Calculations on Ni4Sb3Se5 (R3) with r2SCAN meta-GGA yield a resistivity times mean free path along worst axis of 25.3 ×10⁻¹⁶ Ω m². Calculations on Ag4S2F3 (C2/c) with r2SCAN meta-GGA yield a resistivity times mean free path along worst axis of 474 ×10⁻¹⁶ Ω m². Calculations on SnCoSc (Cmcm) with r2SCAN meta-GGA yield a resistivity times mean free path along worst axis of 50.6 ×10⁻¹⁶ Ω m². Calculations on AlGa2CuSr (I-4m2) with r2SCAN meta-GGA yield a resistivity times mean free path along worst axis of 14.5 ×10⁻¹⁶ Ω m². With r2SCAN meta-GGA, we obtain for SnIn3Ba2 (Pmm2) a resistivity times mean free path along worst axis of 41.8 ×10⁻¹⁶ Ω m². Calculations on Pd6SrGe4 (P-6m2) with r2SCAN meta-GGA yield a resistivity times mean free path along worst axis of 23.5 ×10⁻¹⁶ Ω m². Calculations on Cu4Pt3Ni2 (C2/m) with r2SCAN meta-GGA yield a resistivity times mean free path along worst axis of 14.7 ×10⁻¹⁶ Ω m² and a spin polarisation of current of 33 %. Calculations on Sc4HfRu (P4/mmm) with r2SCAN meta-GGA yield a resistivity times mean free path along worst axis of 38.6 ×10⁻¹⁶ Ω m². With r2SCAN meta-GGA, we obtain for PtCuPSe2 (Cmc2_1) a resistivity times mean free path along worst axis of 223 ×10⁻¹⁶ Ω m². With r2SCAN meta-GGA, we obtain for Fe5Ca2B4 (Fmmm) a resistivity times mean free path along worst axis of 42.2 ×10⁻¹⁶ Ω m² and a spin polarisation of current of 36 %. With r2SCAN meta-GGA, we obtain for Y8Se3S4 (C2/m) a resistivity times mean free path along worst axis of 36.9 ×10⁻¹⁶ Ω m². With r2SCAN meta-GGA, we obtain for PtIrCo (I4mm) a resistivity times mean free path along worst axis of 16.2 ×10⁻¹⁶ Ω m². With r2SCAN meta-GGA, we obtain for AlGaAuSc (Pmmm) a resistivity times mean free path along worst axis of 12.0 ×10⁻¹⁶ Ω m². Calculations on Ru6Ta5Sc (Cmmm) with r2SCAN meta-GGA yield a resistivity times mean free path along worst axis of 13.3 ×10⁻¹⁶ Ω m² and a spin polarisation of current of 16 %. With r2SCAN meta-GGA, we obtain for Co2Tm3Ge4 (C2/m) a resistivity times mean free path along worst axis of 44.1 ×10⁻¹⁶ Ω m². With r2SCAN meta-GGA, we obtain for Al4Au3Cu7 (C2/m) a resistivity times mean free path along worst axis of 11.6 ×10⁻¹⁶ Ω m². With r2SCAN meta-GGA, we obtain for Ga3Cu2Sr (Cmcm) a resistivity times mean free path along worst axis of 73.3 ×10⁻¹⁶ Ω m². With r2SCAN meta-GGA, we obtain for In4Ag3Ba (P4/mmm) a resistivity times mean free path along worst axis of 29.6 ×10⁻¹⁶ Ω m². With r2SCAN meta-GGA, we obtain for Tl2AuFr (Cmcm) a resistivity times mean free path along worst axis of 53.4 ×10⁻¹⁶ Ω m². Calculations on V3Ni2Rh3 (Immm) with r2SCAN meta-GGA yield a resistivity times mean free path along worst axis of 30.2 ×10⁻¹⁶ Ω m². Calculations on HfPo (P63/mmc) with r2SCAN meta-GGA yield a resistivity times mean free path along worst axis of 33.4 ×10⁻¹⁶ Ω m². With r2SCAN meta-GGA, we obtain for La2InSn2 (P4/mbm) a resistivity times mean free path along worst axis of 30.0 ×10⁻¹⁶ Ω m². Calculations on SnZr4MgC2 (P-6m2) with r2SCAN meta-GGA yield a resistivity times mean free path along worst axis of 75.5 ×10⁻¹⁶ Ω m². Calculations on Rh6MnMo5 (Cmmm) with r2SCAN meta-GGA yield a resistivity times mean free path along worst axis of 15.1 ×10⁻¹⁶ Ω m².